Calculated properties

Sc2HfAlC [P4/mmm] by MS1 => E_form -0.59 eV atom⁻¹